At the r²SCAN ΔSCF on r²SCAN+rVV10 geometries level, a surface Rh atom (bonded to 9 Rh, and to C of the adsorbate; 0.1 Å above the adsorbate-free surface's top heavy atom) beside intact adsorbed CoCp2 on bare Rh(111) surface (coverage 1.01 per nm²) (remark: its lab check passed, but had no case like this; partly dissociated, with a bond stretched by over 18%; includes a rearrangement of the slab) shows a core-level Rh 3d5/2 binding energy (from the Fermi level, calibrated to one measured line) of 307.03 eV, a core-level Rh 3d5/2 binding-energy shift (relative to the substrate's own line) of -0.19 eV, an initial-state part of the Rh 3d5/2 shift (relative to the substrate's own line) of -0.42 eV and a final-state (screening) part of the Rh 3d5/2 shift (relative to the substrate's own line) of 0.23 eV.